Formula & Space group & System & Method & Remark & Result \\
\hline
γ-magnesium orthogermanate & - & (110) plane strained biaxially by +1% & PBEsol & - & total energy per atom referenced to zero strain 1.894 meV per atom; average of the two in-plane principal stresses (tension taken as positive) 3.417 GPa \\
SnSi11 & R3 & +4.5% biaxial strain in the (0001) plane & SevenNet-l3i5 (machine-learned potential) & - & total energy per atom referenced to zero strain 40.69 meV per atom; average of the two in-plane principal stresses (tension taken as positive) 6.251 GPa \\
GeSi7 & C2/m & +1.5% biaxial strain in the (010) plane, other dimensions held & Tersoff (force field) & - & total energy per atom referenced to zero strain 6.393 meV per atom; average of the two in-plane principal stresses (tension taken as positive) 3.241 GPa \\
CrPt$_2$CoO$_4$ & P$\bar{1}$ & (010) plane strained biaxially by +2.4% & PET-OMat-S (machine-learned potential) & - & total energy per atom referenced to zero strain 15.60 meV per atom; average of the two in-plane principal stresses (tension taken as positive) 9.025 GPa \\
In$_2$GaSb$_3$ & P3m1 & (10$\bar{1}$0) plane strained biaxially by +1.5% & SevenNet-l3i5 (machine-learned potential) & - & total energy per atom referenced to zero strain 2.652 meV per atom; average of the two in-plane principal stresses (tension taken as positive) 0.820 GPa \\
NiAs-type iron monoselenide & - & (0001) plane strained biaxially by -1.5% & PET-OMat-S (machine-learned potential) & - & total energy per atom referenced to zero strain 2.882 meV per atom; average of the two in-plane principal stresses (tension taken as positive) -1.397 GPa \\
wurtzite AlSb & P63mc & -0.75% uniaxial strain along [0001] & revPBE+D3(BJ) & - & total energy per atom referenced to zero strain 0.544 meV per atom; uniaxial stress (+ tensile, − compressive) -0.832 GPa \\
In$_3$GaSe$_2$S$_2$ & P3m1 & (0001) plane strained biaxially by -3% & PET-OMAD-S+D3(BJ) (machine-learned potential) & - & total energy per atom referenced to zero strain 14.38 meV per atom; average of the two in-plane principal stresses (tension taken as positive) -3.242 GPa \\
ordered ZnS$_{0.5}$Te$_{0.5}$ & R3m & under uniaxial strain of +2.25% in the [0001] direction, other dimensions fixed & MACE-MPA-0 (machine-learned potential) & - & total energy per atom referenced to zero strain 3.825 meV per atom; uniaxial stress (+ tensile, − compressive) 2.163 GPa \\
tetragonal rutile tin(IV) oxide & - & (110) plane strained biaxially by -1% & PBEsol & - & total energy per atom referenced to zero strain 4.221 meV per atom; average of the two in-plane principal stresses (tension taken as positive) -5.454 GPa \\
BaSnP2O8 & C2/m & +2.4% uniaxial strain along [001], other dimensions held & LDA & doubtful: it includes the strain energy of another functional's geometry & total energy per atom referenced to zero strain 6.281 meV per atom \\
Zn2AsBr & R3m & +2.25% uniaxial strain along [11-20], other dimensions held & r²SCAN & - & total energy per atom referenced to zero strain 3.348 meV per atom; uniaxial stress (+ tensile, − compressive) 1.828 GPa \\